Simulation summary

transition state of the gas-phase ligand exchange IrF6 + SiH3N(CH3)2 → Ir(N(CH3)2)F5 + SiH3F, quartet path by ωB97X-D3(BJ) → Ir-F distance (breaking bond) 2.28 Å, Ir-F Mayer bond order (breaking bond) 0.19, Si-N distance (breaking bond) 2.78 Å, Si-N Mayer bond order (breaking bond) 0.07, Ir-N distance (forming bond) 2.83 Å, Ir-N Mayer bond order (forming bond) 0.13